First-principles data

According to LDA, a (100) slab of CsCdAs (cesium cadmium arsenide) (P4/nmm) (6.9 Å thick layer) has a theoretical band gap of 0.3 eV.